DFT results

Fe5NiIr4 in P4/mmm; r2SCAN; largest spin moment within a sphere: 3.29 μB